Simulation summary

According to HSE06, Ta_Zr⁰ in Hf3Zr3TaN8 [R-3m] (30-atom host supercell, chemical potentials taken from the elemental phases) (remark: doubtful: it includes the strain energy of another functional's geometry) has a defect formation enthalpy ΔH_f of 1.9 eV.